{"compound": "Ga2CrO5", "space_group": "No. 194", "method": "r²SCAN+U", "remark": "the magnetic order is undecided", "maximum local magnetic moment [Bohr magnetons]": 1.98, "spontaneous magnetization [T]": 0.27, "magnitude of the spin polarization at the Fermi level [%]": 100, "E(lowest non-FM order) − E(FM) [meV per magnetic atom]": 0.0}